GaEt3 adsorbed on Ru(0001), with a quarter layer of O in hcp hollows (2×2), non-dissociative adsorption, θ = 0.99 nm⁻²
functional: rev-vdW-DF2
remark: not checked against measurements; at best metastable, as a reacted form is lower in r2SCAN+rVV10
adsorption energy E_ads (negative = exothermic): -1.64 eV

unimolecular gas-phase decomposition of Mo(CO)2 to Mo(CO) + CO
functional: r2SCAN-D4//ωB97X-D3(BJ)
remark: not checked against measurements; a ground state's spin is unsure
bond strength (BDE, 0 K): 2.01 eV

otherwise H-terminated Si(001)-(2×1), reaction GeH2(g) → GeH2* (addition to dangling bonds; the Ge atom bridges the two sites) at the two atoms of one dimer (bare Si and bare Si), lateral cell area of 2.36 nm²
functional: HSE06-D3(BJ)//r2SCAN+rVV10 with a ωB97M-V cluster correction
remark: not checked against measurements
energy of the product relative to the separated reactants: -2.91 eV

amorphous InGaZnO4 (cooled at 270 K/ps), In atom (neighbours O at 2.07, 2.07, 2.18, 2.21, 2.43 and 2.43 Å; nearest metal Zn at 2.93 Å; 7.57 Å from the defect) at an O vacancy holding one H (charge 0; as H on metal; the missing O was bonded to 2 In and 2 Zn; nearest metals Zn at 1.7 Å, Zn at 1.7 Å, In at 2.7 Å, Ga at 3.0 Å and In at 3.2 Å)
functional: DFT-r2SCAN
remark: not checked against measurements; a learned potential made the glass; the structure isn't a minimum in HSE06; it may ionize in a larger cell; this method's Ga and In couplings were 30 to 70% too small in two measured radicals; the isotropic part lacks core polarization; this form is never the stable one in HSE06
A_iso(¹¹⁵In): 47.7 MHz
smallest-magnitude principal value of the ¹¹⁵In hyperfine tensor: 47.0 MHz
principal ¹¹⁵In hyperfine coupling constant of intermediate magnitude: 47.3 MHz
¹¹⁵In HFCC (largest-magnitude principal component): 48.8 MHz

AlN with 8.33% cation-site Gd doping in the layered-hexagonal (h-BN-type) phase, layers held planar, fully relaxed, single Al44Gd4N48 SQS
functional: DFT-PBEsol
remark: not checked against measurements
a-axis length: 3.364 Å
c-axis lattice constant: 4.260 Å

aqueous conversion of [Pb(C3H4N2)(OH)(H2O)2]⁺ (seesaw, singlet, ligand bound by 1 ring N, protonated at ring N) to [Pb(C3H4N2)(OH)]⁺ (bent, singlet, ligand bound by 1 ring N, protonated at ring N), balanced by liquid water; ligand, in any protonation state: imidazole
functional: r2SCAN-D4/SMD//B3LYP-D4 with no outer waters
remark: not checked against measurements
ΔG°(25 °C): 11.2 kJ/mol

thermal ALD of Ir on Ir(111) from Ir(MeCp)(cod), then O2, then NH3, doses: 10 Pa for 2 s then 100 Pa for 10 s then 100 Pa for 10 s, with 5 s purges, cod: 1,5-cyclooctadiene
functional: a mean-field microkinetic model on optB88-vdW//rev-vdW-DF2 (worse than guessing on published processes)
remark: this model missed its lab check; the model has no sink for the precursor's carbon, so any that stays limits growth; etching; that may be false, as this functional puts deposition too far uphill; the outcome rests on a by-product's vapour pressure, which is very unsure; etching may be this functional's error
net growth per cycle of iridium at a deposition temperature of 400 °C: -0.67 atoms/nm²

quartz (SiO2) [P3_221, no. 154], vacancy on the O sublattice neighboring P substituting for Si, net magnetization 0 μB (q = +1), 1 μB (q = 0), metastable geometry for q = 0
functional: HISS
remark: such values missed their lab check
vertical PL energy, conduction band electron captured by the defect at q = +1: 0.13 eV
vertical optical ionization energy, electron to the conduction band, initial charge state 0: 4.86 eV
Eem^vert (h⁺ capture, initial q = 0): 4.11 eV
vertical photoionization energy for hole emission from charge state +1: 8.84 eV

the gas-phase reaction Si(CH3)3(N(CH3)2) + cyclo[NHSiH2NHSiH2] → Si(CH3)3(cyclo[NSiH2NHSiH2]) + HN(CH3)2, second reactant: a molecular model of a silazane ring of two Si; surface modeled: silicon nitride
functional: PBE0-D3(BJ)//ωB97X-D3(BJ)
remark: not checked against measurements; a structure keeps a stray imaginary mode
enthalpy change of the reaction at 298 K: -30.4 kJ/mol

substitutional N at the O site in a-InGaZnO with In:Ga:Zn = 1:3:2, site: O, original coordination: 2 Ga (1.82, 1.83 Å) + 1 Zn (1.99 Å), Fermi level: CBM, reference states: ½N2 and ½O2
functional: HSE06 (relaxed in HSE06)
remark: a learned potential made the glass; not checked against measurements, and a related check on crystals missed; one site in one model
formation energy of the defect in the +1 charge state: 6.01 eV
formation energy of the defect in the 0 charge state: 4.73 eV
formation energy of the defect in the -1 charge state: 3.47 eV

AlP [F-43m, no. 216], As on P's site at the intrinsic stacking fault on (111), in the q = 0 charge state
functional: r2SCAN (VASP)
QTAIM charge of As in the site adjacent to the fault plane: -2.0 e
d_min(As–Al) at the site closest to the fault plane: 2.432 Å
As off-site displacement (site nearest the fault plane): 0.00 Å
Bader charge on As in the bulk-like region far from the fault: -2.0 e
shortest nearest-neighbour distance d(As–Al) at a site remote from the fault: 2.431 Å
distance of the As atom from its ideal site in the bulk-like region far from the fault: 0.00 Å

bare (111) face of copper, reaction Si(nPr)(OMe)3 → Si(nPr)(OMe)2* + OMe* (Si(nPr)(OMe)3 = trimethoxy(propyl)silane), slab cell with a surface area of 1.48 nm²
functional: r2SCAN+rVV10
Si–O separation at the saddle point for the bond that breaks: 2.25 Å
lower bound on the imaginary frequency of the transition state: 91 cm^-1

gaseous TiFCl2⁺, cation of: dichlorofluorotitanium
functional: ωB97M-V//ωB97X-D3(BJ)
spin degeneracy of the electronic ground state: 1

gas-phase dissociative electron attachment e⁻ + YMeCl2 → YMeCl⁻ + Cl
functional: ωB97M-V//ωB97X-D3(BJ)
remark: not checked against measurements
thermochemical threshold at 0 K: 4.22 eV

amorphous HfO2 surface bearing 6.7 OH groups per nm², reaction O-H* + HfCp(NMe2)3 → O-Hf(C5H5)(NMe2)2* + HNMe2 (HfCp(NMe2)3 = (cyclopentadienyl)tris(dimethylamido)hafnium) at a full inhibitor layer of methanesulfonic acid (bound by MeSO3H + OH* → CH3SO3* + H2O; 4.2 per nm²), slab cell with a surface area of 1.19 nm²
functional: r2SCAN+rVV10
remark: an unconfirmed saddle; one patch of a glass that a learned potential made
Bader charge on the reacting H atom in the transition state: 0.59 e
Bader charge on the reacting Hf atom in the transition state: 2.48 e
Bader charge on the reacting N atom in the transition state: -1.18 e

bare (110) face of molybdenum, reaction MoO2Cl2 → MoO2Cl* + Cl* at a full inhibitor layer of 2,2,6,6-tetramethyl-3,5-heptanedione (enol) (bound by Hthd → C11H19O2* + ½ H2; 1.3 per nm²), 1.54 nm² supercell, gas pressure 10 Pa
functional: transition-state theory on rev-vdW-DF2//r2SCAN+rVV10
remark: not checked against measurements; an upper limit; with estimated vibrations
log10 of the reaction probability at 400 °C: 0.0